Calculated properties

Within r²SCAN, tetragonal Hf3Rh4Al in P4/mmm is found to have an ε2^inter(3 eV) of 12 and an ε2^inter(5 eV) of 14.

Within r2SCAN+U+rVV10, TiCl3 in P-1 is found to have a ⟨V_Bader⟩(Ti) of 9.5 Å^3 and a ⟨V_Bader⟩(Cl) of 28.9 Å^3.

Within r²SCAN, PtAuSb in C2/m is found to have a real part ε1 of the complex permittivity for 633 nm light of -13 and an imaginary part of the dielectric constant at a wavelength of 633 nm of 23.

hulsite (Fe3O2(BO3)) was studied in r2SCAN+U, where its 44 component of the elastic stiffness tensor in Voigt notation equals 29.1 GPa, its 55 component of the elastic stiffness tensor in Voigt notation equals 90.0 GPa, its 66 component of the elastic stiffness tensor in Voigt notation equals 55.7 GPa, its 15 component of the elastic stiffness tensor in Voigt notation equals -8.8 GPa, its 25 component of the elastic stiffness tensor in Voigt notation equals 4.1 GPa and its 35 component of the elastic stiffness tensor in Voigt notation equals -12.6 GPa.

L21 Pd2MnGe was studied in r²SCAN, where its ⟨V_Bader⟩(Pd) equals 16.9 Å^3, its ⟨V_Bader⟩(Mn) equals 10.7 Å^3 and its ⟨V_Bader⟩(Ge) equals 14.7 Å^3.

Within r²SCAN, orthorhombic Sr4GaGe3 in Pmm2 (remark: metallic, and in good metals electrons carry most of the heat) is found to have a Pugh's ratio B/G of 1.32, a longitudinal sound velocity of 4.25 km s⁻¹, a shear-wave speed cs of 2.61 km s⁻¹, a Debye sound velocity vD of 2.88 km s⁻¹, a θD of 278 K and a κ_min of 0.55 W m⁻¹ K⁻¹.

orthorhombic Sr2Ni2Au in Immm was studied in r²SCAN, where its hyperbolic bandwidth equals 0.00 eV and its average interband ε₂ between 800 and 2500 nm equals 28.

Within r²SCAN, TiNbAl in Pnma is found to have a ⟨V_Bader⟩(Ti) of 12.3 Å^3, a ⟨V_Bader⟩(Nb) of 20.9 Å^3 and a ⟨V_Bader⟩(Al) of 17.5 Å^3.

Within r2SCAN+rVV10, RbAgCu2Br4 in I222 is found to have a per-atom electron population of the occupied Rb(4p) states of 6.0, an occupied Rb 4p band center relative to the valence band maximum of -10.68 eV, a per-atom electron population of the occupied Ag(4d) states of 9.9, an occupied Ag 4d band center relative to the valence band maximum of -3.00 eV, a per-atom electron population of the occupied Cu(3d) states of 9.8 and an occupied Cu 3d band center relative to the valence band maximum of -1.33 eV.

monoclinic Tl2CdPuSe4 in P2/m was studied in r2SCAN+rVV10, where its magnetic moment per atom equals 0.00 μB/atom.

NiPd in R-3m was studied in r²SCAN, where its ε2^inter(0.5 eV) equals 33, its ε2^inter(0.75 eV) equals 51, its ε2^inter(1 eV) equals 51, its ε2^inter(1.25 eV) equals 40, its ε2^inter(1.5 eV) equals 35 and its ε2^inter(2 eV) equals 21.

Within r²SCAN, Sc7Pd2TeSe in Imm2 is found to have an ε2^inter(3 eV) of 8.1 and an ε2^inter(5 eV) of 6.8.

Pd2InSi in Pmmn was studied in r²SCAN, where its resistivity × MFP, worst axis equals 19.5 ×10⁻¹⁶ Ω m².

MgAu8Zn2 in C2/m was studied in r²SCAN, where its electronic density of states at the Fermi level N(EF) equals 0.23 per eV per atom.

triclinic C14H26N2O12Zn in P-1 was studied in r2SCAN+rVV10, where its per-atom electron population of the occupied N(2p) states equals 3.7, its occupied N 2p band center relative to the valence band maximum equals -4.15 eV, its per-atom electron population of the occupied H(1s) states equals 0.5, its occupied H 1s band center relative to the valence band maximum equals -6.17 eV, its per-atom electron population of the occupied Zn(3d) states equals 10 and its occupied Zn 3d band center relative to the valence band maximum equals -3.60 eV.

Within r2SCAN shifted to the HSE06 gap, tetragonal bismuth copper oxytelluride in P4/nmm is found to have a long-wavelength refractive index of 3.83, an electronic dielectric constant of 14.7, a real refractive index (589 nm) of 4.14, an optical anisotropy Δn in the long-wavelength limit of 0.147, a birefringence at 589 nm of 0.163 and an absorption threshold for vertical transitions at α = 1 μm⁻¹ of 0.90 eV.